DFT results

Ge2 Si1 Sn1 (100) [Pmn2<sub>1</sub>], 10.3-Å-thick slab passivated with hydrogen / DFT-PBEsol / conduction band minimum below the vacuum level: 3.60 eV
B1 Ga1 Sb2 (11-20) [R3m], 4.0-Å-thick slab / DFT-PBEsol / conduction band minimum below the vacuum level: 4.16 eV
TlI, (110) film, about 15 Å thick, with Rb for the outermost Tl / HSE06@PBE / conduction band minimum below the vacuum level: 2.74 eV
SC16 AlAs (001), 7.0-Å-thick slab / DFT (r2SCAN) / conduction band minimum below the vacuum level: 3.82 eV; vs measured: AlAs (zincblende, F-43m): electron affinity = 3.5 eV (298 K)
rutile SnO<sub>2</sub> (001) [P4<sub>2</sub>/mnm], 6.4-Å-thick slab / PBE+D3(BJ) / conduction band minimum below the vacuum level: 6.01 eV; vs measured: SnO2 (P42/mnm): electron affinity = 4.8 eV
Al1 O3 Y1 (11-20) [R-3c], 10.5-Å-thick slab / PBE0@PBE / conduction band minimum below the vacuum level: 1.66 eV
hexagonal Na3Sb [P63/mmc], (0001) surface, 14.2 Å film / DFT (r2SCAN) / conduction band minimum below the vacuum level: 1.85 eV; vs measured: Na3Sb (P63/mmc): electron affinity = 2.1 eV
Al2 S1 Se1 [R3m], 2D sheet, 2-layer-thick film / HSE06+D3(BJ) (remark: doubtful) / conduction band minimum below the vacuum level: 3.83 eV
Cd1 Ge1 Sr1 Te4, film with its surfaces parallel to the (100) planes, thickness t ≈ 13 Å (ordered-cell indices), Se substitution at the outermost Te sites / DFT (LDA) / conduction band minimum below the vacuum level: 4.93 eV
Mo2 S3 Se1 [Cm], 2D sheet, 2-layer-thick film / DFT-PBE (remark: doubtful) / conduction band minimum below the vacuum level: 4.17 eV
Ag3 Cl4 Li1 (100) [C2/m], 12.8-Å-thick slab / DFT-PBEsol / conduction band minimum below the vacuum level: 4.47 eV
Hf2 S3 Se1 [Cm], 2D sheet, 3-layer-thick film / r2SCAN+D3(BJ)+SOC / conduction band minimum below the vacuum level: 5.12 eV
periclase (MgO), (001) slab, 6.4-Å-thick slab / DFT-PBE / conduction band minimum below the vacuum level: 1.81 eV; vs measured: MgO (Fm-3m): electron affinity = 1 eV
layered hexagonal ScN (11-20), 5.5-Å-thick slab / DFT (LDA) / conduction band minimum below the vacuum level: 2.22 eV
AlTaO4 [C2/m], (100) surface, 11.6 Å film / HSE06@PBE / conduction band minimum below the vacuum level: 2.93 eV
Sb2 Sc2 Se1 Te5 (010) [Cm], 8.0-Å-thick slab / DFT-PBEsol / conduction band minimum below the vacuum level: 4.54 eV
MgSnN2 [P3m1], (11-20) surface, 3.4 Å film / DFT-PBEsol / conduction band minimum below the vacuum level: 4.32 eV
galena (PbS) [Fm-3m], (001) slab, 5.9-Å-thick slab / LAK / conduction band minimum below the vacuum level: 2.42 eV; vs measured: PbS (Fm-3m): electron affinity = 4.6 eV (300 K)
Mo2 S4 Se2 W1 [Cm], 2D sheet, 1-layer / HSE06@PBE / conduction band minimum below the vacuum level: 3.45 eV
pyrite-type ZnS<sub>2</sub> (001), 6.0-Å-thick slab / HSE06@PBE / conduction band minimum below the vacuum level: 3.35 eV
diamond cubic Si [Fd-3m], (001) surface, 12.2 Å film, hydrogen-capped / hybrid DFT (HSE06) / conduction band minimum below the vacuum level: 3.63 eV
O4 Pb1 Sn3 [P4mm], 2D sheet, 2-layer-thick film / PBE+D3(BJ) (remark: doubtful) / conduction band minimum below the vacuum level: 2.57 eV
Al4 As2 In1 P3 (010) [Cm], 8.0-Å-thick slab / PBE+D4 / conduction band minimum below the vacuum level: 4.24 eV
Si3 Sn1 (100) [C2/m], 13.2-Å-thick slab passivated with hydrogen / LAK / conduction band minimum below the vacuum level: 3.45 eV